Mo3NaSi6N12 (P-62m) by r2SCAN+rVV10 => calculated density 4.42 g/cm³, formation energy with respect to competing phases 65 meV atom⁻¹, cohesive energy 5.88 eV per atom, D(EF) 0.22 per eV per atom
La3NTe3 (Pnma) by r2SCAN+rVV10 => calculated density 6.30 g/cm³, formation energy with respect to competing phases 3 meV atom⁻¹, cohesive energy 5.48 eV per atom
ThH2S (Pmmn) by r²SCAN => calculated density 7.71 g/cm³, formation energy with respect to competing phases -61 meV atom⁻¹, cohesive energy 4.67 eV per atom
SnCu6O8 (Fm-3m) by r2SCAN+U => calculated density 5.41 g/cm³, formation energy with respect to competing phases 57 meV atom⁻¹
AlHg8SbSi2Te16 (P-4) by r2SCAN+rVV10 => calculated density 6.97 g/cm³, formation energy with respect to competing phases 27 meV atom⁻¹, cohesive energy 2.38 eV per atom
W2Ni7Pd (C2/m) by r²SCAN => calculated density 12.41 g/cm³, formation energy with respect to competing phases 39 meV atom⁻¹, cohesive energy 5.29 eV per atom, D(EF) 0.85 per eV per atom
silver metasilicate (P212121) by r²SCAN => calculated density 6.01 g/cm³, formation energy with respect to competing phases 13 meV atom⁻¹, cohesive energy 4.71 eV per atom; vs lab value: density = 6070 kg/m³, or 6.07 g/cm³ (orthorhombic)
tribarium tungstate (Cc) by r²SCAN => calculated density 6.99 g/cm³, formation energy with respect to competing phases -27 meV atom⁻¹, cohesive energy 6.05 eV per atom
Re5Ca3O20 (I-4) by r²SCAN => calculated density 5.63 g/cm³, cohesive energy 5.77 eV per atom, D(EF) 0.283 per eV per atom
antiferrodistortive strontium titanium trioxide by r²SCAN => calculated density 5.11 g/cm³, formation energy with respect to competing phases -47 meV atom⁻¹, cohesive energy 6.45 eV per atom; vs lab value: SrTiO3 (perovskite, Pm-3m): density = 5.12 g/cm³ (from unit-cell volume)
MoB (I41/amd) by r²SCAN => calculated density 8.61 g/cm³, formation energy with respect to competing phases -107 meV atom⁻¹, cohesive energy 6.44 eV per atom, D(EF) 0.31 per eV per atom; vs lab value: density = 8.8 g/cm³ (α)
CZSiS (P-421m) by r²SCAN => calculated density 4.03 g/cm³, formation energy with respect to competing phases 24 meV atom⁻¹, cohesive energy 3.87 eV per atom; vs lab value: Cu2ZnSiS4 (wurtz-stannite, Pmn21): density = 3.968 g/cm³ (300 K, X-ray)
BiLaO3 (P-43m) by r2SCAN+U => calculated density 7.17 g/cm³, formation energy with respect to competing phases 15 meV atom⁻¹
zinc telluride (F-43m) by r2SCAN+rVV10 => calculated density 5.67 g/cm³, formation energy with respect to competing phases -365 meV atom⁻¹, cohesive energy 2.61 eV per atom; vs lab value: density = 5.7 g/cm³ (300 K), cohesive energy = 109 kcal/mol (ZnS type, atomization enthalpy at 298 K, thermochemical cycle)
Al4SmC3N (Cm) by r²SCAN => calculated density 4.65 g/cm³, formation energy with respect to competing phases 42 meV atom⁻¹
TaZr2LiC2O2 (R-3m) by GGA-PBEsol => calculated density 7.87 g/cm³, formation energy with respect to competing phases 7 meV atom⁻¹, D(EF) 0.15 per eV per atom